Calculated properties

When NiSi thermal ALD with alternating Ni(CH2CHCH2)2 and Si3H8 pulses, Ni(CH2CHCH2)2 first, on NiSi(111) with mixed Ni–Si termination (doses: 10 Pa for 2 s then 100 Pa for 10 s, with 5 s purges) is calculated with a mean-field microkinetic model on RPBE//rev-vdW-DF2 (worse than guessing on published processes) (remark: this model missed its lab check; growth from the precursor alone may be false; the model has no sink for the precursor's carbon, so any that stays limits growth; no growth of NiSi, with solid C favoured; that may be false, as this functional puts deposition too far uphill; not yet steady), the net growth per cycle of nickel at a deposition temperature of 200 °C is 0.00 atoms/nm² and the net growth per cycle of silicon at a deposition temperature of 200 °C is 0.00 atoms/nm².